First-principles data

According to HSE06, La₂Ge₂Te (space group R3̄m) has a D(E) averaged from about 0.2 eV below to about 0.2 eV above EF of 0.293 states/eV per atom.